{"compound": "hafnia (HfO2)", "space_group": "Pca21", "system": "substitutional Ta impurity at the Hf site (Ta_Hf), charge -2, spin 1/2, about C1 symmetry, nucleus: Hf with 7 O at 2.05 to 2.44 Å, 3.09 Å from the atom with the most spin", "method": "HSE06 hybrid DFT", "remark": "this charge is never the stable one; the electron may be partly the host's own", "Voronoi atomic spin population ρ [electrons]": 0.070, "s-orbital spin population in the atom's PAW sphere [electrons]": 0.001, "site-projected net spin of p character (PAW sphere) [electrons]": 0.002, "d-projected spin magnetization within the atom's PAW sphere [electrons]": 0.044}